Simulation summary

The Ge<sub>Al</sub>-Mg<sub>Al</sub> associate in corundum (Al<sub>2</sub>O<sub>3</sub>) (in its lowest form at each charge) was studied in HSEsol (remark: not checked against measurements), where its lowest principal value of the elastic dipole (positive if it expands the crystal) (charge 0) equals 7.3 eV, its middle principal value of the elastic dipole (positive if it expands the crystal) (charge 0) equals 8.9 eV and its highest principal value of the elastic dipole (positive if it expands the crystal) (charge 0) equals 8.9 eV. The P<sub>Si</sub>-V<sub>Si</sub> associate in 4H-SiC (in its lowest form at each charge) was studied in HSE06 (remark: the spin is unsure; not checked against measurements), where its lowest principal value of the elastic dipole (positive if it expands the crystal) (charge 0) equals -1.8 eV, its middle principal value of the elastic dipole (positive if it expands the crystal) (charge 0) equals -0.3 eV and its highest principal value of the elastic dipole (positive if it expands the crystal) (charge 0) equals 0.9 eV.